CSi₇ in R3m, (11-20) surface, 7.3 Å slab by PET-OMat-S (machine-learned potential) → surface energy 1.06 J/m2
GaAl₅P₂As₄ in Cm, (010) surface, 6.0 Å slab by DFT-PBE → surface energy 0.84 J/m2
rock-salt ZrC in Fm-3m, (001) surface, 11.8 Å slab by DFT-PBEsol (remark: doubtful: it includes the strain energy of another functional's geometry) → surface energy 1.84 J/m2; vs expt.: ZrC (Fm-3m): mean surface energy = 0.9 J/m²
Fe2P-type Pt₂Ge in P-62m, (10-10) surface, 5.9 Å slab by PET-OMAD-S (machine-learned potential) → surface energy 1.55 J/m2